DFT results

Compound; Space group; Theory; Energy of mixing from CuGaSe2 and AgGaSe2 in the I-42d structure [meV/atom]
CuAgGa2Se4; I-4; DFT (LDA); 7.476